r2SCAN+SOC predicts that the (010) surface of CaPtGa [Pnma] (8.8 Å film) has a density of electronic states g(E) within roughly 0.2 eV on either side of the Fermi level of 0.531 states/eV per atom. GLLB-SC predicts that SnGePI [Pmn21] has a hole eff. mass (directional harmonic avg.) of 0.682 m_0. r²SCAN predicts that the (001) surface of ZnSnO3 [C2/m] (17.6 Å film) has a surface energy per unit area of 0.79 J m⁻². GGA-PBEsol predicts that Mg3CdO4 [C2/m] (remark: doubtful: it includes the strain energy of another functional's geometry) has a formation energy of -2.40 eV/atom.